r²SCAN predicts that monoclinic Cu$_{3}$NiYLu$_{5}$ (Cm) has a density of 9.25 g/cc, a ΔE vs. competing phases of 20 meV/atom, a cohesive energy per atom of 4.45 eV per atom and a density of states at the Fermi level of 0.75 per eV per atom.
r²SCAN predicts that rhombohedral Cu$_{2}$BaLi$_{3}$Si$_{2}$ (R$\bar{3}$m) (wavelength: 633, thickness: 10) has a polarization-dependent reflectance difference (633 nm) of 13 points.
r²SCAN gives trigonal Al$_{2}$ScBO$_{2}$ (P$\bar{3}$m1) a net spin moment of 0.00 μB per atom.
r2SCAN+rVV10 gives orthorhombic CaTlBr$_{3}$ (Cmcm) (remark: without LO-TO splitting) a top zone-centre optical mode of 220 cm-1.